Within HSE06 on r2SCAN geometries, a Ga atom (bonded to 4 O at 1.81 to 1.90 Å) (the higher in coupling of 2 such) in amorphous In-Ga-Zn-O (In:Ga:Zn = 2:3:1) (defect-free, melt-quenched sample 2) (remark: such values missed their lab check; a learned potential made the glass) is found to have a ⁷¹Ga C_Q of 19.9 MHz.